Computed values

Crystal & Space group & Case & Method & Result \\
\hline
Zr2P2O & C2/m & -2% biaxial strain in the (100) plane & SG4 & density of states within about 0.2 eV of the Fermi energy 0.186 states/eV per atom; energy difference ΔE with respect to the unstrained lattice 11.26 meV/atom; average in-plane stress (tensile positive) -5.027 GPa \\
In2TaTi3 & P4/mmm & at 10 GPa & DFT-r2SCAN & unit-cell edge length a 3.243 Å; cell length c 9.820 Å; calculated density 8.910 g/cc; average nearest-neighbor distance ⟨dNN⟩ 2.796 Å \\